crystal & symmetry & system & method & result & experiment \\
\hline
AcCu3 & Immm & - & r2SCAN+rVV10 & density 9.51 g/cm³; cohesive energy 4.11 eV/atom; states at Fermi level 0.612 per eV per atom & - \\
FeMo12Si3 & Pmmm & - & r²SCAN & density 9.16 g/cm³; energy above competing phases 16 meV/atom; cohesive energy 5.62 eV/atom; states at Fermi level 0.49 per eV per atom & - \\
Au17Zr36C18P & P-6m2 & - & r²SCAN & density 9.36 g/cm³; energy above competing phases 82 meV/atom; cohesive energy 6.38 eV/atom; states at Fermi level 0.75 per eV per atom & - \\
Mg3Li15N7 & P3m1 & - & r²SCAN & density 2.00 g/cm³; energy above competing phases 15 meV/atom; cohesive energy 3.04 eV/atom & - \\
Bi2O3 & C2/m & spin-restricted & r²SCAN & density 8.61 g/cm³; cohesive energy 3.87 eV/atom & Bi2O3 (P21/c): cohesive energy 3.61 eV per atom (heats of formation); Bi2O3 (α (bismite), P21/c): density 9.371 g/cm³ (X-ray) \\
Cu3As & Pm-3m & - & r²SCAN & density 8.66 g/cm³; energy above competing phases 46 meV/atom; cohesive energy 3.60 eV/atom; states at Fermi level 0.28 per eV per atom & Cu3As (domeykite, I-43d): density 7.86 g/cm³ (calculated from X-ray cell) \\
SnBeO3 & R-3c & - & r²SCAN & density 5.78 g/cm³; energy above competing phases 90 meV/atom; cohesive energy 5.34 eV/atom & - \\
MoTa3S8 & Ama2 & - & r2SCAN+rVV10 & density 6.37 g/cm³; energy above competing phases 28 meV/atom; cohesive energy 5.76 eV/atom; states at Fermi level 0.22 per eV per atom & - \\
Ti4Sr3NaO12 & Im-3m & - & r²SCAN & density 4.70 g/cm³; energy above competing phases 46 meV/atom; cohesive energy 6.17 eV/atom; states at Fermi level 0.27 per eV per atom & - \\
InGaAl2N4 & I-42m & - & r²SCAN & density 5.18 g/cm³; energy above competing phases 54 meV/atom; cohesive energy 4.90 eV/atom & - \\
Sn2Ni4La & I4/mcm & - & r²SCAN & density 8.66 g/cm³; energy above competing phases 8 meV/atom; cohesive energy 4.56 eV/atom; states at Fermi level 0.56 per eV per atom & - \\
Sn2Hf4C3 & P-3m1 & spin-restricted & r²SCAN & density 11.37 g/cm³; cohesive energy 6.90 eV/atom; states at Fermi level 0.224 per eV per atom & - \\